Simulation summary

| Formula | Space group | Case | Functional | Remark | Result |
|---|---|---|---|---|---|
| Nb2 Se6 Ti1 | - | arsenic-on-selenium substitution (next to 1 Nb and 2 Ti) in a sheet, 1 in 18 | HSE12+SOC | - | WF 5.1 eV |
| As1 Hf6 Sb2 | P-62m, No. 189 | - | DFT-PBEsol | - | formation energy -0.6 eV per atom |
| Ga1 Ni3 Zn3 | R-3m, No. 166 | - | DFT (r2SCAN) | - | DOS within ~0.4 eV of EF 0.404 states/eV per atom |
| C6 Nb1 Ta3 V2 | P3m1, No. 156 | manganese-on-vanadium substitution (site 2 of 2), 1 in 8 | r²SCAN+rVV10 | doubtful | spin polarisation in the vicinity of the Fermi level 7.85 %; net μ_spin per cell 5.385 μ_B; highest spin magnetic moment among all atomic sites 2.832 μ_B |
| Fe2 Ni1 W1 | I-4m2, No. 119 | (100)-oriented surface, 7.2 Å film | SOGGA | - | DOS within ~0.2 eV of EF 1.121 states/eV per atom; spin polarisation in the vicinity of the Fermi level -33.17 %; highest spin magnetic moment among all atomic sites 2.702 μ_B |
| Ge1 Nb8 | Fmmm, No. 69 | - | DFT (r2SCAN) | - | formation energy -0.1 eV per atom |
| Ga3AlBAs5 | Cm | (010) surface, 7.7 Å film | DFT-PBEsol | - | EA 4.3 eV |
| La5 O12 Pb1 Si1 | C2, No. 5 | - | DFT-PBEsol | - | DOS within ~0.4 eV of EF 0.613 states/eV per atom; GH 50.41 GPa; E_VRH 134.1 GPa; highest Gamma-point phonon wavenumber of the calculated cell 602.3 1/cm; Poisson's ratio (Hill) 0.330; longitudinal sound velocity vl (polycrystalline) 5.537 km s⁻¹ |
| Cu5 Sc1 Y4 | P4/mmm, No. 123 | - | DFT (r2SCAN) | - | formation energy -0.2 eV per atom |
| O6 Pb2 Ru1 Sr1 | P2_1/c, No. 14 | - | DFT-PBEsol | - | volume 14 A^3/atom |
| Ba1 Cr2 O8 Tl2 | R-3m, No. 166 | neutral oxygen-site vacancy (2-fold site), 26-atom cell | DFT (r2SCAN) | doubtful | highest spin magnetic moment among all atomic sites 1.403 μ_B |
| Al1 Zn1 Zr2 | Amm2, No. 38 | (010)-oriented surface, 5.0 Å film | BEEF-vdW | - | WF 3.5 eV |
| Ag1 Al1 B1 Na1 S4 | C2, No. 5 | - | EV93 | - | median ħω of optical transitions 6.732 eV |
| B1 Bi1 Ca1 S4 | C2/m, No. 12 | - | rVV10 | - | formation energy -1.0 eV per atom |
| Hf1 Si1 Ta1 | P4/nmm, No. 129 | (100)-oriented surface, 7.6 Å film | DFT-PBEsol | - | DOS within ~0.2 eV of EF 1.037 states/eV per atom |
| Rh4 Sr3 Zn2 | - | (001)-oriented film, about 8 Å thick (on the ordered crystal's own axes), with Ir for the outermost Rh | DFT-PBEsol | - | mean nearest-neighbour (NN) spacing 2.670 Å; thickness between the outermost atoms 6.536 Å; substituent–host NN distance in the slab 2.458 Å |
| Ni1 Rh3 | I4/mmm, No. 139 | (100)-oriented surface, 3.7 Å film | hybrid DFT (HSE06) | doubtful | WF 4.6 eV |
| In15 Ru1 Sb16 | I-43m, No. 217 | - | optB88-vdW | doubtful: the moment doesn't fit the electron count, so bands are partly filled on this k-mesh | highest spin magnetic moment among all atomic sites 0.354 μ_B |
| Cd1 Hg5 S6 | P1, No. 1 | - | r²SCAN+D3(BJ) | - | cell length a 4.215 Å; cell length b 6.987 Å; cell length c 10.20 Å |
| AgAuSn8 | C222 | - | DFT (r2SCAN) | - | mass density 8.146 g/cm³; mean nearest-neighbour (NN) spacing 2.898 Å; cell length a 6.583 Å; cell length b 11.97 Å; cell length c 6.488 Å; mean Au–neighbor distance (8 nearest neighbors) 2.898 Å |
| Co1 Mo1 Ni2 Si5 | I-4m2, No. 119 | (100)-oriented surface, 5.6 Å film | hybrid DFT (HSE06) | - | DOS within ~0.2 eV of EF 0.429 states/eV per atom |
| YInGaN3 | P21 | (001) surface, 10.6 Å film | DFT-PBEsol | - | E_surf 1.5 J/m² |
| As2 Cu3 Fr3 | R-3m, No. 166 | antimony-on-arsenic substitution, 1 in 8 | DFT-PBEsol | - | energy of substitution 0.2 eV |
| Mo1 S3 Se1 Ta1 | R3m, No. 160 | neutral selenium-site vacancy, 24-atom cell, from the pure elements | SevenNet-l3i5 (machine-learned potential) | doubtful: it includes the strain energy of another functional's geometry | ΔEf 2.2 eV |
| As4 Ge1 Hg2 Si1 | I-4, No. 82 | gallium-on-mercury substitution (site 1 of 2), 1 in 8 | PET-OMAD-S+D3(BJ) (machine-learned potential) | - | energy of substitution -0.4 eV |
| Se1 Te1 Zr1 | P6_3mc, No. 186 | - | r²SCAN+D3(BJ) | - | formation energy -1.3 eV per atom |
| SnSi | P21 | - | MACE-MPA-0 (machine-learned potential) | - | formation energy 0.3 eV per atom |
| Ba3 Cu1 Pd3 | - | (001)-oriented film, about 15 Å thick (on the ordered crystal's own axes), with Rh for the outermost Pd | DFT-PBEsol | - | DOS within ~0.2 eV of EF 0.590 states/eV per atom |
| Ni1 Rh7 | Fm-3m, No. 225 | neutral nickel-site vacancy, 32-atom cell | DFT (r2SCAN) | - | DOS within ~0.4 eV of EF 1.205 states/eV per atom; spin polarisation in the vicinity of the Fermi level -10.64 %; net μ_spin per cell 11.51 μ_B; highest spin magnetic moment among all atomic sites 1.191 μ_B |
| Cd3 Mg1 S3 Se1 | P3m1, No. 156 | (11-20)-oriented surface, 4.1 Å film | hybrid DFT (HSE06) | - | calculated band gap Eg 3.5 eV |
| PtAg | Pmmn | - | DFT-PBEsol | - | formation energy 0.0 eV per atom |
| WC-type HfS | - | (11-20)-oriented surface, 11.7 Å film | DFT-PBEsol | - | DOS within ~0.2 eV of EF 0.658 states/eV per atom |